Simulation summary

compound	case	theory	remark	result
gaseous HfCpH2	name: (cyclopentadienyl)dihydridohafnium	B2GP-PLYP-D3(BJ)//ωB97X-D3(BJ)	not checked against measurements	vertical ionisation energy (VIE) 6.61 eV; IE_ad 6.32 eV; E(neutral) − E(anion) with both at the neutral equilibrium geometry 0.31 eV
gaseous ZrCl2(OtBu)	name: (tert-butoxo)dichlorozirconium	PBE0-D3(BJ)//ωB97X-D3(BJ)	not checked against measurements	vertical ionisation energy (VIE) 7.17 eV; IE_ad 6.89 eV; E(neutral) − E(anion) with both at the neutral equilibrium geometry 0.71 eV; AEA 0.78 eV; anion VDE 0.85 eV
gaseous TaCl4(NEtMe)	name: tetrachloro(ethylmethylamido)tantalum	r2SCAN-D4//ωB97X-D3(BJ)	not checked against measurements	vertical ionisation energy (VIE) 9.24 eV; E(neutral) − E(anion) with both at the neutral equilibrium geometry 1.48 eV; AEA 1.78 eV; anion VDE 2.14 eV
gaseous MoCl2(PMe3)2	name: dichlorobis(trimethylphosphine)molybdenum	PBE0-D3(BJ)//ωB97X-D3(BJ)	not checked against measurements; a ground state's spin is unsure	vertical ionisation energy (VIE) 6.62 eV; IE_ad 5.83 eV; E(neutral) − E(anion) with both at the neutral equilibrium geometry 0.30 eV; AEA 0.58 eV; anion VDE 1.04 eV
gaseous Rh(NH2)(OAc)2	name: bis(acetato)(amido)rhodium	B2GP-PLYP-D3(BJ)//ωB97X-D3(BJ)	not checked against measurements	vertical ionisation energy (VIE) 8.19 eV; IE_ad 8.09 eV; E(neutral) − E(anion) with both at the neutral equilibrium geometry 0.90 eV; electron affinity (adiabatic, anion rearranged) 2.08 eV; E(neutral) − E(anion) at the rearranged anion geometry 3.41 eV
gaseous TaCl3	name: tantalum trichloride	ωB97M-V//ωB97X-D3(BJ)	not checked against measurements; a ground state's spin is unsure; spin-contaminated	vertical ionisation energy (VIE) 7.82 eV; IE_ad 7.69 eV; E(neutral) − E(anion) with both at the neutral equilibrium geometry 1.05 eV; AEA 1.27 eV
gaseous SiCpCl3	name: trichloro(cyclopentadienyl)silane	PBE0-D3(BJ)//ωB97X-D3(BJ)	not checked against measurements	vertical ionisation energy (VIE) 8.67 eV; IE_ad 8.31 eV; AEA 0.51 eV; anion VDE 2.57 eV
gaseous NbH4	name: niobium tetrahydride	ωB97M-V//ωB97X-D3(BJ)	not checked against measurements	vertical ionisation energy (VIE) 8.40 eV; first adiabatic ionization energy (cation relaxes to a rearranged structure) 7.71 eV; E(neutral) − E(anion) with both at the neutral equilibrium geometry 1.51 eV; AEA 1.74 eV; anion VDE 1.87 eV